PBE run on H2InCrO4 (Pm), neutral H interstitial, 32-atom cell finished: net spin moment of the cell = 12.93 μB, largest spin moment on one atom = 3.118 μB
PBE run on ZnRh2O4 (Fd-3m), neutral Rh vacancy, 56-atom cell finished: net spin moment of the cell = 0.999 μB, largest spin moment on one atom = 0.084 μB
LDA run on GdCl3 (P63/m), Sr substituting for Gd, 16.7% Sr (remark: doubtful) finished: net spin moment of the cell = 34.46 μB, largest spin moment on one atom = 6.930 μB
PBE run on MgZn4O5 (Imm2), Fe substituting for Zn (site 2 of 2), 25% Fe (remark: doubtful: the moment doesn't fit the electron count, so bands are partly filled on this k-mesh) finished: net spin moment of the cell = 4.178 μB, largest spin moment on one atom = 3.473 μB
PBEsol run on SrZnNF (#129), La_Sr center, doped with 25% lanthanum (remark: doubtful) finished: net spin moment of the cell = 0.199 μB, largest spin moment on one atom = 0.062 μB
mBJ run on CSiO4 (I41md), Ga substituting for C, 12.5% Ga finished: net spin moment of the cell = 1 μB, largest spin moment on one atom = 0.460 μB
r2SCAN run on MgCd2ZnS4 (#156), Cu_Zn center, 1/4 substitution (remark: doubtful: the moment doesn't fit the electron count, so bands are partly filled on this k-mesh) finished: net spin moment of the cell = 0.885 μB, largest spin moment on one atom = 0.366 μB
PBE+D3(BJ) run on In3GaTe2Se2 (P3m1), Cl substituting for Se (next to 3 Ga), 1 in 8 (remark: doubtful) finished: net spin moment of the cell = 0.110 μB, largest spin moment on one atom = 0.009 μB
PBE+D3(BJ) run on MnBi2Te4 (#166), v_Mn^0 center, 28-atom simulation cell (remark: doubtful: the moment doesn't fit the electron count, so bands are partly filled on this k-mesh) finished: net spin moment of the cell = 13.22 μB, largest spin moment on one atom = 3.857 μB
revPBE run on PTO (#35), In_Pb center, doped with 25% indium and biaxially strained by +1% in the (110) plane finished: net spin moment of the cell = 0.996 μB, largest spin moment on one atom = 0.269 μB
LAK run on Sc5Al3N8 (#35), v_Sc^0 center (site 3 of 4), 32-atom simulation cell (remark: doubtful: the moment doesn't fit the electron count, so bands are partly filled on this k-mesh) finished: net spin moment of the cell = 2.051 μB, largest spin moment on one atom = 0.272 μB
r2SCAN run on MgCr2S4 (Fd-3m), Pd substituting for Cr, 12.5% Pd finished: net spin moment of the cell = 20 μB, largest spin moment on one atom = 3.067 μB
r2SCAN run on cobalt (#225), Au_Co center, 1/27 substitution (remark: doubtful) finished: net spin moment of the cell = 48.08 μB
PBE run on lanthanum chromite (#167), Ni_Cr center, 1/6 substitution (remark: doubtful) finished: net spin moment of the cell = 0.361 μB, largest spin moment on one atom = 2.178 μB
PBEsol run on silicon carbide (#160), In_Si center, +2% (111) epitaxial strain, dopant fraction 1/16 (remark: doubtful) finished: net spin moment of the cell = 0.280 μB, largest spin moment on one atom = 0.042 μB
PW91 run on Sr6AlGaN6 (P-6), neutral N vacancy (next to 1 Ga), 28-atom cell (remark: doubtful: the moment doesn't fit the electron count, so bands are partly filled on this k-mesh) finished: net spin moment of the cell = 0.775 μB, largest spin moment on one atom = 0.039 μB